{"formula": "amorphous SiO2 after drying, with exposed, strained Si and a free OH coverage of 1.4 per nm²", "case": "tricarbonyl(trimethylenemethane)ruthenium adsorbed on a full inhibitor layer of aniline (bound by aniline → C6H6N* + H*; 1.4 per nm²), less one molecule per cell,, 1.45 nm² supercell", "xc": "transition-state theory on ωB97M-V//r2SCAN+rVV10", "remark": "not checked against measurements; one patch of a glass that a learned potential made; the slab has a lower form; with estimated vibrations", "Arrhenius activation energy E_a,des for desorption of the intact molecule, T = 250 °C [eV]": 0.60, "lg(k_des/s⁻¹), molecular desorption, T = 150 °C": 10.4, "lg(k_des/s⁻¹), molecular desorption, T = 250 °C": 11.8, "lg(k_des/s⁻¹), molecular desorption, T = 350 °C": 12.7}
{"formula": "amorphous Al2O3 with 7.2 OH/nm²", "case": "H2O adsorbed on a full inhibitor layer of acetic acid (bound by AcOH + OH* → C2H3O2* + H2O; 5.4 per nm²), 1.11 nm² supercell", "xc": "transition-state theory on optB88-vdW//r2SCAN+rVV10", "remark": "r2SCAN+rVV10 missed its lab check on layers' densities and losses; one patch of a glass that a learned potential made; the slab has a lower form", "Arrhenius activation energy E_a,des for desorption of the intact molecule, T = 250 °C [eV]": 0.88, "lg(k_des/s⁻¹), molecular desorption, T = 150 °C": 6.8, "lg(k_des/s⁻¹), molecular desorption, T = 250 °C": 8.9, "lg(k_des/s⁻¹), molecular desorption, T = 350 °C": 10.2, "lg(k_des/s⁻¹), molecular desorption, T = 450 °C": 11.2}
{"formula": "W (110), bare", "case": "HfI4 adsorbed on a full inhibitor layer of (dimethylamino)trimethylsilane (bound by SiMe3(NMe2) → SiC5H14N* + ½ H2; 2.0 per nm²), less one molecule per cell,, 1.48 nm² supercell", "xc": "transition-state theory on r2SCAN+rVV10", "remark": "not checked against measurements; with estimated vibrations", "Arrhenius activation energy E_a,des for desorption of the intact molecule, T = 250 °C [eV]": 4.79, "log10(A_des / s⁻¹) for molecular desorption at 250 °C": 18.8, "lg(k_des/s⁻¹), molecular desorption, T = 150 °C": -38.2, "lg(k_des/s⁻¹), molecular desorption, T = 250 °C": -27.3, "lg(k_des/s⁻¹), molecular desorption, T = 350 °C": -19.9}
{"formula": "amorphous HfO2 with 6.7 OH/nm²", "case": "aniline adsorbed, 1.19 nm² supercell", "xc": "transition-state theory on r2SCAN+rVV10", "remark": "not checked against measurements; one patch of a glass that a learned potential made", "Arrhenius activation energy E_a,des for desorption of the intact molecule, T = 250 °C [eV]": 1.28, "log10(A_des / s⁻¹) for molecular desorption at 250 °C": 18.3, "lg(k_des/s⁻¹), molecular desorption, T = 150 °C": 3.1, "lg(k_des/s⁻¹), molecular desorption, T = 250 °C": 6.0, "lg(k_des/s⁻¹), molecular desorption, T = 350 °C": 8.0, "lg(k_des/s⁻¹), molecular desorption, T = 450 °C": 9.4}
{"formula": "amorphous Si3N4 with 4.3 NH2 and 4.3 NH per nm²", "case": "bis(dimethylamino)dimethylsilane adsorbed, 1.16 nm² cell", "xc": "transition-state theory on ωB97M-V//r2SCAN+rVV10", "remark": "not checked against measurements; one patch of a glass that a learned potential made; the slab has a lower form", "Arrhenius activation energy E_a,des for desorption of the intact molecule, T = 250 °C [eV]": 0.75, "lg(k_des/s⁻¹), molecular desorption, T = 150 °C": 9.2, "lg(k_des/s⁻¹), molecular desorption, T = 250 °C": 11.0, "lg(k_des/s⁻¹), molecular desorption, T = 350 °C": 12.1, "lg(k_des/s⁻¹), molecular desorption, T = 450 °C": 12.9}